Simulation summary

Q: What does GGA-PBEsol give for AuAgLi7N3 (space group R3m) (remark: doubtful: it includes the strain energy of another functional's geometry)?
A: The energy of mixing ΔE_mix (reference states: Li7Ag2N3 and Li7Au2N3, both in space group R-3m) is -1.971 meV per atom.